At the B2GP-PLYP-D3(BJ)//ωB97X-D3(BJ) level, gaseous MoF⁻ (quintet, anion of: molybdenum monofluoride) (remark: a ground state's spin is unsure) shows a spin-state splitting Eel(septet) − Eel(quintet) of 0.21 eV.
At the ωB97M-V//ωB97X-D3(BJ) level, gaseous MnCp(OH)⁻ (quintet, anion of: (cyclopentadienyl)(hydroxo)manganese) shows a spin-state splitting Eel(septet) − Eel(quintet) of 0.48 eV.